First-principles data

At the r2SCAN on r2SCAN+rVV10 geometries level, a surface Zr atom (bonded to 6 O, and to Cl of the adsorbate; 1.5 Å below the adsorbate-free surface's top heavy atom) beside reacted SOCl2 (split into OS (on O and Zr), HCl (with H from the slab, on Zr) and Cl (on Zr)) on hydroxylated monoclinic ZrO2(-111), with 4.5 bridging OH per nm² (coverage 0.75 per nm²) (remark: other products may be lower) shows a ground-state q<sub>Bader</sub>(Zr) of 2.64 e and a final-state partial charge on Zr from Bader analysis, including the charge of the core hole of 2.67 e.